First-principles data

SevenNet-0 (machine-learned potential) run on AuCoS₂ (R-3m, #166) finished: volume per atom = 17.7 Å³ per atom
SevenNet-0 (machine-learned potential) run on Hf₄NO (P2₁/c, #14) finished: volume per atom = 15.3 Å³ per atom
DFT (LDA) run on Br₄ClITi₂ (Pm, #6) finished: volume per atom = 26.1 Å³ per atom
DFT (PBEsol) run on CoGe₄Nb₄Pt₃ (Pm, #6) finished: volume per atom = 15.2 Å³ per atom